{"compound": "tetragonal Ru-Fe-Co-Ga compound RuFeCoGa", "space_group": "P4₂/mmc", "method": "HSE06", "magnetic moment per atom [μB per atom]": 1.24}
{"compound": "MgHg4Zn3S8", "space_group": "P3m1", "method": "PET-MAD-S 1.6 (machine-learned potential)", "bulk modulus B [GPa]": 61}
{"compound": "tetragonal lanthanum nickel manganese silicide La₂Ni₃MnSi₄", "space_group": "P4̄m2", "system": "on the lattice of La2Ni3MnGe4", "method": "PBEsol", "bulk modulus B [GPa]": 92}
{"compound": "rhombohedral V-W compound V₅W₂", "space_group": "R3̄m", "method": "PET-MAD-S 1.6 (machine-learned potential)", "volume [A^3/atom]": 14.2}
{"compound": "monoclinic barium thallium niobium oxide Ba₂TlNbO₆", "space_group": "C2/m", "method": "MACE-MPA-0 (machine-learned potential)", "lowest zone-centre optic mode frequency (negative when imaginary) [1/cm]": 40.42}
{"compound": "orthorhombic magnesium beryllium nickel sulfide Mg₅BeNiS₈", "space_group": "Immm", "method": "r²SCAN", "volume [A^3/atom]": 17.4}
{"compound": "Cu9In4", "space_group": "P-43m", "system": "at 10 GPa", "method": "r²SCAN", "DOS near E_F (about ±0.4 eV) [states/eV per atom]": 0.171}
{"compound": "trigonal Mg₇CdS₅Se₃", "space_group": "P3m1", "method": "PBEsol", "computed smallest valence-to-conduction band gap at the same k-point [eV]": 2.210}